Calculated properties

Compound; Symmetry; System; experiment; Theory; Remark; Electron affinity (EA) [eV]
Cs2NaVO4; P21/m; (010) surface, 15.3 Å film; -; r²SCAN+D3(BJ); -; 1.36
SrAsH(110) slab; #11; slab thickness = 15.8 Å; -; r²SCAN+D3(BJ)+SOC; -; 2.67
Cs₄BeP₂(101̄0) slab; #166; slab thickness = 5.2 Å; -; HSE; doubtful: two programs disagree under PBEsol; 1.12
B3 lithium chloride(110) slab; -; slab thickness = 15.4 Å; -; DFT-LDA; -; 1.93
K5H4F; Immm; (100) surface, 3.9 Å film; -; HSE; -; 0.75
15R-zinc monosulfide(112̄0) slab; #160; slab thickness = 5.7 Å; ZnS (zincblende, F-43m): electron affinity = 3.9 eV; r²SCAN; -; 3.21
GaAl2PSb2; Cm; (010) surface, 4.2 Å film; -; HSEsol; -; 3.56
RbH₂OF(010) slab; #62; slab thickness = 8.3 Å; -; vdW-DF3-opt2; -; 1.65
Sc2InAlN4; P4mm; (110) surface, 6.7 Å film; -; r²SCAN; -; 2.51
Cs2BeO2; C2/m; (010) surface, 8.8 Å film; -; r²SCAN; -; 0.78
ZrSnS₄; #31; free-standing 2D crystal, 1-layer-thick film; -; HSE; -; 6.10
MgCd₂S₂Se(100) slab; #44; slab thickness = 6.2 Å; -; HISS; -; 3.47